Task: estimate the r²SCAN result for Hg at the Tl position (Hg_Tl) (site 1 of 2) in rubidium thallium indium bromide RbTl2InBr4 (space group P2/m) (1 in every 8 substituted) (remark: doubtful: a missing or small moment may come from starting with too little spin, or none).
Answer: calculated maximum bandgap in the neighbourhood of the Fermi energy 1.436 eV and calculated electronic gap between occupied and empty levels 0.000 eV

Task: estimate the DFT-LDA result for the (110) face of Ta-Cu-Zn compound TaCu2Zn3 (space group P4/mmm) (6.0 Å thin film).
Answer: near-Fermi-level density of states (DOS, window half-width ≈ 0.2 eV) 0.575 states/eV per atom

Q: What does GGA-PBEsol give for Ni7Ge2Si(100) (space group I4/mmm) (3.6 Å thin film)?
A: The calculated bandgap energy is 0.00 eV.

Q: What does GGA-PBEsol give for Cu4C4N4SeS3 (space group Cm)?
A: The excess enthalpy over a mechanical mixture of P63mc CuCNS and P63mc CuCNSe is 2.696 meV atom⁻¹ and the harmonic mean of the directional hole effective masses is 0.664 m0.

Q: What does HISS give for the (100) surface of Cd2Zn3S5 (space group C2) (4.4 Å film)?
A: The calculated lowest direct band-gap energy E_dir is 2.891 eV.

Task: estimate the HSE12s result for an isolated sheet of CrSeI (space group P21/m) (1-layer).
Answer: conduction band minimum below the vacuum level 4.36 eV

Q: What does PET-MAD-S 1.6 (machine-learned potential) give for the ruthenium palladium silicide RuPdSi4 (space group R-3m)?
A: The bulk modulus is 146 GPa.

Q: What does HSE give for Au4ZnCdSi2Se8 (space group Pm)?
A: The mean separation ⟨d⟩ between cadmium and its 6 closest neighbors is 2.829 Å and the mean separation ⟨d⟩ between zinc and its 6 closest neighbors is 2.694 Å.